Simulation summary

MgAu8Ge2 (C2/m) | r²SCAN | average Bader volume of Mg 5.5 Å^3 | average Bader volume of Au 20.8 Å^3 | average Bader volume of Ge 15.1 Å^3
C8H16Ag2N8Pt (P-1) | r2SCAN+rVV10 | occupation n_2p per N atom 3.8 | nitrogen 2p band centre (filled states only, valence band top at zero) -5.47 eV | occupation n_1s per H atom 0.6 | hydrogen 1s band centre (filled states only, valence band top at zero) -7.09 eV
S6 Te1 Ti2 (C2/m) | HSE | theoretical minimum direct energy gap 0.92 eV | theoretical band gap in the presence of spin-orbit coupling 0.65 eV | theoretical lowest direct energy gap with spin–orbit effects 0.91 eV
Fe3Co2Ir3 (Pmmm) | r²SCAN | average Bader volume of Fe 10.0 Å^3 | average Bader volume of Co 11.2 Å^3 | average Bader volume of Ir 17.3 Å^3
Ca1 In4 (Imma) | r²SCAN | average Ca Bader charge 1.32 e | average In Bader charge -0.33 e
Au1 Cs1 Ga2 (Cmcm) | r²SCAN | ratio of absorption cross-section to particle volume for a small sphere suspended in water at wavelengths of 400 to 700 nm 19 μm²/μm³ | ratio of absorption cross-section to particle volume for a small sphere suspended in water at wavelengths of 700 to 1350 nm 5.7 μm²/μm³
Ni1 S1 Zr3 (Pnma) | r²SCAN | Im ε_inter at ħω = 0.5 eV 55 | Im ε_inter at ħω = 0.75 eV 55 | Im ε_inter at ħω = 1 eV 42 | Im ε_inter at ħω = 1.25 eV 28 | Im ε_inter at ħω = 1.5 eV 28 | Im ε_inter at ħω = 2 eV 20
Hf2ZrO (Pnna) | r²SCAN | absolute value of eQV_zz/h at the zirconium nucleus 16.2 MHz | highest nuclear quadrupole resonance frequency of zirconium 4.29 MHz | O-site Vzz 0.67 ×10²¹ V/m² | EFG asymmetry parameter η at the O site 0.78 | absolute value of eQV_zz/h at the oxygen nucleus 0.414 MHz | highest nuclear quadrupole resonance frequency of oxygen 0.113 MHz
CsCdAsO4 (R-3) | r²SCAN | electron band mass 0.45 m0
Ga1 Li1 Se4 Sn1 (I-4) | r2SCAN+rVV10 | mean atomic volume 26.1 Å^3/atom
Ge1 Lu2 O5 (P21/c) | r²SCAN | me* (DOS) 0.43 m0 | conduction-band effective DOS at 300 K 7e+18 cm^-3 | energy offset of the second conduction band from the first 1.49 eV | hole effective mass mp* 3.9 m0 | density of states effective mass of holes 8.5 m0 | effective DOS Nv (T = 300 K) 6.2e+20 cm^-3
InCrO4 (Cmcm) | r2SCAN+U | formation energy from the elements -1.78 eV atom⁻¹
As1 Sb1 Sn1 (P3m1), 121Sb Mössbauer parameters | r2SCAN+rVV10 | Sb Mössbauer isomer shift with respect to InSb -2.51 mm/s | antimony nuclear quadrupole coupling e²Qq -0.27 mm/s | Sb-site Vzz 0.62 ×10²¹ V/m² | EFG asymmetry parameter η at the Sb site 0.00
Ta4Nb5Ru (P4/mmm) | r²SCAN | Drude plasma frequency 6.46 eV | rms electron group velocity at EF 5.23 ×10⁵ m/s | λ × ρ0 6.65 ×10⁻¹⁶ Ω m² | minimum unscreened plasma frequency 4.21 eV | largest principal value of ωp 7.32 eV | ρλ product along the best axis 5.17 ×10⁻¹⁶ Ω m²
Ir1 Pt1 V6 (Pm-3), 193Ir Mössbauer parameters | r²SCAN | Ir Mössbauer shift δ (w.r.t. Ir metal) 2.38 mm/s | Ir quadrupole splitting 0.00 mm/s
As1 Br4 Na1 (C2/c) | r2SCAN+rVV10 | hole mass along the b-axis 1.1 m0 | m* of holes at 14° from the c-axis 1.7 m0 | hole effective mass at 14° from the normal to the bc plane 5.6 m0
S8 Ta1 Zr3 (R-3m) | r2SCAN+rVV10 | absolute value of eQV_zz/h at the tantalum nucleus 746 MHz | highest nuclear quadrupole resonance frequency of tantalum 160 MHz
La1 Mg2 Ni8 Y1 (R3m) | r²SCAN | logarithmic volume derivative of the magnetic moment 3.85 | hydrostatic bulk modulus 124 GPa
Ba2 Ga3 Mg1 Zn4 (P-4m2) | r²SCAN | average Bader volume of Ba 26.8 Å^3 | average Bader volume of Mg 9.0 Å^3 | average Bader volume of Zn 22.8 Å^3 | average Bader volume of Ga 24.3 Å^3
Ag5 Au7 (C2/m) | r²SCAN | average Bader volume of Ag 15.8 Å^3 | average Bader volume of Au 18.6 Å^3
B2 Fe1 Rh2 Ru3 Ti2 (P2/m) | r²SCAN | net spin moment 0.03 Bohr magnetons per atom [expt.: B2 Fe1 Rh2 Ru3 Ti2 (P4/mbm): saturation moment per atom 0.17 μB (5 K, at 7 T)]
As2 Co6 Mg1 P2 (Amm2) | r²SCAN | absolute value of eQV_zz/h at the arsenic nucleus 51.5 MHz | highest nuclear quadrupole resonance frequency of arsenic 28.3 MHz
cubic perovskite rubidium lead trichloride | r2SCAN shifted to the HSE06 gap + spin-orbit coupling | coefficient of direct absorption for 589 nm light 2.7 per μm | ideal solar cell efficiency η (thickness L = 0.5 μm, direct absorption) 28.1 %
As1 Eu4 Se3 (I4/mmm) | r2SCAN+rVV10 | As-site Vzz -1.03 ×10²¹ V/m² | EFG asymmetry parameter η at the As site 0.00 | absolute value of eQV_zz/h at the arsenic nucleus 7.77 MHz | highest nuclear quadrupole resonance frequency of arsenic 3.89 MHz